Calculated properties

| crystal | space group | case | functional | remark | result |
|---|---|---|---|---|---|
| non-crystalline In–Ga–Zn oxide with [In]:[Ga]:[Zn] = 3:2:1 | - | In atom (bonded to 4 O; to 5 O without the defect; 2.33 Å from the defect) at an O vacancy holding two H (charge +2; as one H on metal and a hydroxyl; the missing O was bonded to 1 In, 1 Ga and 1 Zn; nearest metals Zn at 1.9 Å, Ga at 1.9 Å, In at 2.3 Å, Ga at 3.3 Å and In at 3.7 Å) | r²SCAN | not checked against measurements; a learned potential made the glass; without the cell's charged background, about 0.2 eV higher per unit of positive charge; with the core hole its sign may differ | initial-state ΔBE(In 1s) vs. the In mean in the defect-free film 0.53 eV; initial-state In 1s core-level shift (CLS) from the same atom's binding energy in the pristine structure 0.69 eV |
| reaction Sc(CH3NCH2)* → Sc* + CH3NCH2* on Sc/Si-terminated ScSi(010) (axes c < a < b) | - | - | harmonic transition-state theory on optB88-vdW//rev-vdW-DF2 | the same calculation in rev-vdW-DF2 missed its lab check on barriers | 200 °C forward rate constant, log10(k/s⁻¹) -5.4; 300 °C forward rate constant, log10(k/s⁻¹) -2.1; 400 °C forward rate constant, log10(k/s⁻¹) 0.2; log10 of the reverse rate constant in s⁻¹ at 300 °C, per site at unit coverages 10.8 |
| AlP | #216 | Al-site Cu in the core of the 30° Al-core Shockley partial, Burgers vector 1/6⟨112⟩, line along ⟨110⟩, glide plane (111), core structure: glide set, with its core atoms paired along the line, one defect per 15.5 Å of line | r²SCAN | - | distance between Cu and its closest neighboring atom at the core, charge 0 2.22 Å; Löwdin charge on Cu at the dislocation core in charge state 0 0.70 e; distance from the dislocation core center to the most stable site, q = 0 0.6 Å; ΔV/V (Voronoi) of its most favorable site in the clean core (q = 0) 4.0 % |
| CH3CH2CH2CH3 adsorbed on Al/Ru-terminated RuAl(110) | - | - | optB88-vdW//rev-vdW-DF2 | the same calculation in rev-vdW-DF2 missed its lab check | energy of adsorption (negative = exothermic) -0.71 eV; formation energy referenced to gas-phase CH<sub>4</sub> and H<sub>2</sub> 1.25 eV |
| gas-phase ion-pair formation e⁻ + Cu(OH)(iPr-amd) → Cu(OH)⁻ + iPr-amd⁺ (rearranged) + e⁻ | - | iPr-amd: N,N'-diisopropylacetamidinato | B2GP-PLYP-D3(BJ)//ωB97X-D3(BJ) | not checked against measurements | thermochemical threshold at 0 K 6.80 eV |
| Co | #194 | bound vacancy–helium pair, FM order, CN(He–Co) = 12 | RPBE | - | Bader charge on He -0.11 e; helium atomic volume V from Bader partitioning 5.1 Å^3; μ(He) 0.01 Bohr magnetons; total magnetic moment difference M<sub>defect</sub> − M<sub>perfect</sub> -1.3 Bohr magnetons |
| MgZnO2 | Pmc21 | Gd on Mg's site, an ordered alloy, in the growth that favours it most, with chemical potentials relative to the elements of -4.45 eV for Gd and -2.66 eV for Mg | r2SCAN with HSE06 band edges + a hydrogenic model with r2SCAN's band mass | the host itself is unstable; the chemical potentials are unsure; the guest's 4f shell is frozen; not checked against measurements | E<sub>form</sub> at the VBM (q = 0) 1.62 eV |
| clean InP(110) | - | reaction SiH4(g) → SiH3* + H* (dissociative adsorption; SiH3 goes to the P atom and H to the In atom) at two top atoms that face each other across a trough (bare In and bare P), 1.47 nm² cell | r2SCAN+rVV10 | so low a frequency is only rough | lower bound on the imaginary frequency of the transition state 141 1/cm |
| reaction Ni(iPr-dad)2* → Ni(iPr-dad)* + iPr-dad* on Ni/Si-terminated NiSi(111) precovered with 1.3 N(CH3)2 per nm² | - | 1.54 nm² cell, iPr-dad: 1,4-diisopropyl-1,4-diazabutadiene | harmonic transition-state theory on optB88-vdW//rev-vdW-DF2 | the same calculation in rev-vdW-DF2 missed its lab check on clean surfaces' barriers; the barrier may be too high, as the path starts above the reactants' lowest state; any barrier to entering the layer is left out; DFT didn't follow the whole path; may be too fast, as any rise to the separated fragments isn't counted | log₁₀ of the reaction probability per gas-surface collision at 300 °C, without blocking by the layer 0.0 |
| near-interface V_O, SiO<sub>2</sub> on Si-strained Si<sub>0.5</sub>Ge<sub>0.5</sub>(001) | - | 2.0 Å into the amorphous SiO2 from interface 1, total charge 0, reaction: Si-Si + HF → Si-F + H-Si | RPBE | one path at one site in one model; an end point may not be fully relaxed; the path dips below its end; the products have a lower arrangement; not checked against measurements | ΔE<sub>FS</sub> vs. neutral site + HF(g) 0.03 eV |
| SiCl<sub>2</sub>F<sub>2</sub>* ⟶ SiClF<sub>2</sub>* + Cl* on the Si-terminated ZrSi<sub>2</sub>(021) surface (c < a < b) | - | - | rev-vdW-DF2 | DFT didn't follow the whole path | transition-state Si–Cl bond length for the bond being broken 2.08 Å; imaginary frequency of the transition state (magnitude, rigid slab) 76 1/cm; q<sub>Bader</sub>(ads) at the TS -0.31 e; ZPE(TS) − ZPE(reactant state) -0.03 eV |
| monoclinic HfO2 | P21/c | Pb on Hf's site, charge -1, spin 1/2, about C1 symmetry, nucleus: Pb with 7 O at 2.16 to 2.46 Å, part of the defect and with the most spin | PBEsol on HSE06 geometries | this charge is never the stable one; the isotropic part lacks core polarization | ²⁰⁷Pb isotropic hyperfine constant A<sub>iso</sub> 37371 MHz; b for ²⁰⁷Pb (A∥ = a + 2b) 22.3 MHz |
| amorphous In-Ga-Zn oxide (In:Ga:Zn = 1:3:2) | - | O atom (neighbours Ga at 1.84 Å (which has 4 O), Ga at 1.88 Å (4 O), Ga at 1.98 Å (5 O), In at 2.53 Å (6 O); 2.4 Å from the defect) at an O vacancy (charge +2; the missing O was bonded to 1 In, 2 Ga and 1 Zn; nearest metals In at 2.1 Å, Zn at 2.3 Å, Ga at 2.4 Å, Ga at 2.4 Å and In at 2.8 Å) | HSE06 on r2SCAN geometries | such values missed their lab check; a learned potential made the glass | ¹⁷O C_Q 3.94 MHz; quadrupole asymmetry parameter η 0.28 |
| C on Si's site near the interface of SiO2 on 4H-SiC(1-100) | - | 5.6 Å into the 4H-SiC from interface 2, at a site bonded to 4 C | HISS | one site in one model; shallow levels aren't counted | q (stable for all E<sub>F</sub> in the 4H-SiC gap) 0.00 e |
| SiO<sub>2</sub>(101) (α-cristobalite, 4.9 single silanols/nm²) | - | band of the Si-O stretch of OH bonded to Hf and Si (one mode per cell) at the reacting site after the step O-SiMe3* + HfCl4 → O-HfCl3* + SiMe3Cl (earlier: SiMe3(NMe2) binds at O-H and loses NMe2 as HNMe2), 1.6 nm² surface cell | PBEsol | such values missed their lab check in r2SCAN+rVV10; the product may have lower forms; less sure, as it couples to atoms that were held | harmonic wavenumber 807 1/cm |
| In-Ga-O in the amorphous phase (In:Ga at. ratio 1:1) | - | O atom (bonded to 2 In and 1 Ga; 3.82 Å from the defect) at interstitial H (charge +1; as a hydroxyl; nearest metals Ga at 2.4 Å, In at 2.6 Å, In at 2.6 Å, In at 2.7 Å and In at 2.9 Å) | r²SCAN | not checked against measurements; a learned potential made the glass; without the cell's charged background, about 0.2 eV higher per unit of positive charge; with the core hole its sign may differ | initial-state ΔBE(O 1s) vs. the O mean in the defect-free film 0.24 eV; initial-state O 1s core-level shift (CLS) from the same atom's binding energy in the pristine structure 0.51 eV |